{"compound": "monoclinic MgPd7Sb2As2", "space_group": "C2/m, monoclinic", "system": "(100) surface, 8.1 Å thick", "method": "v2-sregTM", "D(E) averaged from about 0.2 eV below to about 0.2 eV above EF [states/eV per atom]": 0.389}
{"compound": "SrSnF6", "space_group": "Fm-3m", "system": "(001) surface, 8.7 Å film", "method": "PBEsol+D3(BJ)", "γ_surf [J/m²]": 0.35}
{"compound": "kotulskite (PdTe)", "space_group": "P63/mmc, hexagonal", "system": "(11-20) surface, 6.2 Å thick", "method": "hybrid DFT (HSE06)", "remark": "doubtful", "D(E) averaged from about 0.2 eV below to about 0.2 eV above EF [states/eV per atom]": 0.315}
{"compound": "SrMg11Pt", "space_group": "P-1", "system": "neutral Sr-on-Mg antisite (next to 8 Mg and 2 Pt), 26-atom cell", "method": "DFT (r2SCAN)", "D(E) averaged from about 0.4 eV below to about 0.4 eV above EF [states/eV per atom]": 0.464}
{"compound": "Mn3PtS8", "space_group": "R-3m", "method": "rVV10", "magnetic moment [μ_B/atom]": 0.75}
{"compound": "tetragonal Hf2Au3", "space_group": "P4/nmm, tetragonal", "system": "(110) surface, 9.9 Å thick", "method": "hybrid DFT (HSE06)", "remark": "doubtful: it includes the strain energy of another functional's geometry", "γ_surf [J/m²]": 1.45}
{"compound": "tetragonal AgZnVO4", "space_group": "I-4, tetragonal", "system": "(100) surface, 10.1 Å thick", "method": "DFT-PBEsol", "γ_surf [J/m²]": 0.47}
{"compound": "monoclinic Mo3ReS7Te", "space_group": "Pm, monoclinic", "system": "neutral S vacancy (V_S) (site 6 of 7), 24-atom host supercell", "method": "hybrid DFT (HSE06)", "remark": "doubtful: the cells may be in different spin or electronic states, so their differences needn't come from the stated change", "D(E) averaged from about 0.4 eV below to about 0.4 eV above EF [states/eV per atom]": 0.196, "spin polarization P close to the Fermi level [%]": 17.16, "net magnetic moment of the simulation cell (spin only) [μB]": 1.104, "largest local spin magnetic moment μ_spin [μB]": 0.389}
{"compound": "rhombohedral InGa3BP5", "space_group": "R3m, rhombohedral", "system": "(11-20) surface, 7.6 Å thick", "method": "PET-MAD-S 1.6+D3(BJ) (machine-learned potential)", "γ_surf [J/m²]": 0.78}
{"compound": "trigonal Ca2MgAg3", "space_group": "P-3m1, trigonal", "system": "(10-10) surface, 13.0 Å thick", "method": "BEEF-vdW", "work function [eV]": 3.46}
{"compound": "tetragonal Ti2Nb", "space_group": "I4/mmm, tetragonal", "system": "(001) surface, 13.1 Å thick", "method": "DFT (LDA)", "work function [eV]": 3.57}
{"compound": "monoclinic Rb6Tl3AsP2", "space_group": "C2, monoclinic", "method": "DFT-PBEsol", "calculated band gap [eV]": 0.30}